DFT results

Calculations on Mg3SnGeAs4Se (Imm2, orthorhombic) (temperature: 300) with Boltzmann equation in PET-MAD, on a structure that the potential relaxed and DFT didn't yield an average κL at room temperature (MLIP, BTE) of 13.80 W/(m·K), a highest principal lattice thermal conductivity at room temperature from the Peierls–Boltzmann equation with a machine-learned force field of 16.78 W/(m·K), a lattice thermal conductivity along the least conductive direction at room temperature (BTE, machine-learned potential) of 8.18 W/(m·K), a max-to-min anisotropy ratio of the phonon thermal conductivity at room temperature from BTE calculations with a machine-learned force field of 2.05, an isotopically pure mean κL at room temperature (MLIP, BTE) of 14.37 W/(m·K) and a mean frequency-normalised phonon linewidth at room temperature from MLIP-based Boltzmann transport of 0.60 %.
With the Boltzmann equation for a metal (r2SCAN, scaled by Ziman's formula, with PBEsol's spin-orbit correction), we obtain for La3Pd7Au2 (P4/mmm, tetragonal) (spin-orbit: if heavy) a ρph(77 K) from Ziman's formula (r2SCAN, with any SOC correction) of 1.13 μΩ-cm.
With DFT-HSE06, we obtain for AcAs (Fm-3m, cubic) an E_form of -1.72 eV per atom.
With HSEsol, we obtain for InAlTe2 (P6_3mc, hexagonal) an E_form of -0.43 eV per atom.
With DFT-r2SCAN, we obtain for MgIn4Se7(102) surface (C2, monoclinic) a surface energy σ of 0.46 J/m².
With DFT-HSE06, we obtain for BeTiGe3O9 (C2/m) a computed bandgap of 3.76 eV.
With optB86b-vdW, we obtain for BaGa4 (I4/mmm, tetragonal) a magnetization M of 0.00 Bohr magnetons per atom.
Calculations on InAl4N5 (I-4, tetragonal) with r2SCAN+rVV10 yield a magnetization M of 0.00 Bohr magnetons per atom.
With r2SCAN+D4, we obtain for Ta5C4S2 (R-3m) a shear modulus G of 71 GPa and a Young's modulus of 175 GPa.
With Boltzmann equation in r2SCAN, we obtain for Be4B6O12S (I-43m, cubic) (temperature: 300) a r2SCAN Boltzmann-equation mean phonon linewidth relative to frequency at room temperature of 0.25 %.
Calculations on BaAg4Cd (P6/mmm, hexagonal) with DFT-PBEsol yield a shear modulus G of 14 GPa and a Young's modulus of 39 GPa.
With Boltzmann equation in the hybrid HSE06, we obtain for VSiO3 (R-3, rhombohedral) (temperature: 300) (remark: without scattering by spins) a κl,avg (HSE06, T = 300 K) of 32.8 W/(m·K), a smallest principal value of the HSE06 BTE lattice thermal conductivity tensor at room temperature of 31.65 W/(m·K) and a max-to-min anisotropy ratio of the phonon thermal conductivity at room temperature from HSE06 BTE calculations of 1.05.